PBEsol with a finer k-mesh on r²SCAN+rVV10 geometries gives a wurtzite Al0.67Sc0.33N(0001) capacitor with short-circuited Al(111) electrodes (8 cation planes thick, ordered alloy with zigzag chains of the rarer cation, fcc Al strained to fit the film, abrupt single-domain model, polarized from bottom to top, with one N vacancy in the layer of cation plane 6 from the bottom, one per 55 Å², neutral cell) (remark: not checked against measurements; an electrode reconstructed) a formation energy of a vacancy with respect to N2 at 0 K, without correction of 4.43 eV.
LDA on r²SCAN+rVV10 geometries gives FE Hf0.5Zr0.5O2(111) (Pca2_1) between (111)-oriented iridium plates with no voltage across them (6 cation planes thick, ordered alloy, fcc Ir strained to fit the film, abrupt single-domain model, polarization counted from cubic fluorite, polarized from bottom to top, with one O vacancy in the outermost layer at the bottom interface, one per 45 Å², neutral cell) (remark: not checked against measurements) a formation energy of a vacancy with respect to O2 at 0 K, without correction of 3.11 eV.
PBEsol with a finer k-mesh on r²SCAN+rVV10 geometries gives FE Hf0.5Zr0.5O2(111) (Pca2_1) between (111)-oriented rhodium plates with no voltage across them (6 cation planes thick, ordered alloy, fcc Rh strained to fit the film, abrupt single-domain model, polarization counted from cubic fluorite, polarized from bottom to top, with one O vacancy just above cation plane 1 from the bottom (by its place in the cubic fluorite), on a site that is threefold in the bulk, one per 45 Å², neutral cell) (remark: not checked against measurements; the vacancy moved to another sort of site, and these values are for that one) a formation energy of a vacancy with respect to O2 at 0 K, without correction of 2.80 eV.